Simulation summary

B3LYP predicts that ordered In0.5Al0.5P0.5As0.5 [Pmn21] has a calculated Eg (direct) of 2.095 eV.
HSE06 gives Cd2TiO4 [Pbam] (on the lattice of Cd2SnO4) a calculated Eg (direct) of 2.848 eV.